Calculated properties

Task: estimate the r2SCAN+rVV10 result for KEuGeS4 in P21.
Answer: electric field gradient V$_{zz}$ at K 0.91 ×10²¹ V/m², asymmetry parameter η of the K EFG tensor 0.32, size of the K NMR quadrupolar coupling C$_{Q}$ 1.33 MHz, highest nuclear quadrupole resonance frequency of potassium 0.674 MHz, electric field gradient V$_{zz}$ at Ge -2.68 ×10²¹ V/m² and asymmetry parameter η of the Ge EFG tensor 0.59

Q: What does DFT (r2SCAN) give for La$_{2}$Ni$_{3}$CuAs$_{4}$ in P-4m2, No. 115?
A: The ρλ along the worst axis is 34.9 ×10⁻¹⁶ Ω m².

Q: What does r2SCAN+rVV10 shifted to the HSE06 gap give for zinc phosphinate (Zn(H$_{2}$PO$_{2}$)$_{2}$) in Pmma, No. 51?
A: The long-wavelength refractive index is 1.64, the electronic dielectric constant is 2.68, the RI at 589 nm is 1.66, the long-wavelength birefringence is 0.006, the birefringence Δn at 589 nm is 0.007 and the Abbe number (ν$_{d}$) is 55.

Q: What does r2SCAN+rVV10 give for Ag$_{5}$PdTe$_{6}$ in C2/m, No. 12?
A: The reflectance trough wavelength is 420 nm and the reflectance at the dip minimum is 17 %.

Q: What does DFT (r2SCAN) give for Zr$_{4}$Mo$_{2}$Ga$_{3}$C$_{3}$ in C2/c, No. 15?
A: The electric field gradient V$_{zz}$ at Mo is -0.95 ×10²¹ V/m², the asymmetry parameter η of the Mo EFG tensor is 0.95, the size of the Mo NMR quadrupolar coupling C$_{Q}$ is 0.507 MHz and the highest nuclear quadrupole resonance frequency of molybdenum is 0.135 MHz.

Q: What does DFT (r2SCAN) give for BaPt$_{4}$Sn$_{12}$ in Im-3, No. 204 (remark: metallic, and in good metals electrons carry most of the heat)?
A: The B/G ratio is 4.49, the v$_{l}$ is 3.45 km/s, the transverse wave speed c$_{T}$ is 1.43 km/s, the average acoustic velocity is 1.62 km/s, the T$_{D}$ is 164 K and the minimum lattice thermal conductivity is 0.41 W/mK.

Q: What does r2SCAN+rVV10 give for CaYAsSe in R3m, No. 160?
A: The electron DOS effective mass is 0.88 m_e, the effective density of states in the conduction band at 300 K is 2.1e+19 cm⁻³, the ΔE to next CB is 2.76 eV, the effective hole mass is 0.50 m_e, the m$_{h}$* (DOS) is 0.78 m_e and the effective density of states for holes at T = 300 K is 1.7e+19 cm⁻³.

Q: What does r2SCAN+rVV10 give for NaCaScCl$_{6}$ in P-31c, No. 163?
A: The theoretical minimum direct energy gap is 4.43 eV.